KRhTe2 in R-3m / PBEsol (remark: doubtful) / static permittivity: 19
SrGeTeO6 in P312 / r2SCAN / static permittivity: 9
FrCdCl3 in Pm-3m, +0.75% shear strain between [110] and [001] / r2SCAN / static permittivity: 10
Al3BN4 in P-43m, ε_biax = +1% in the (110) plane / r2SCAN+D4 / static permittivity: 10
scheelite-type barium molybdate, ε_biax = +1.5% in the (001) plane / r2SCAN / static permittivity: 10 [lab value: unstrained BaMoO4 (I41/a): static permittivity 9.3 (ceramic, microwave frequency)]
Ca6Se3Te2S in C2/m / r2SCAN / static permittivity: 12
CaSnN2 in I-42d / r2SCAN+D3(BJ)-ATM / static permittivity: 13
KCuCl2 in I-42d, +0.75% biaxial strain in the (001) plane / PBEsol / static permittivity: 9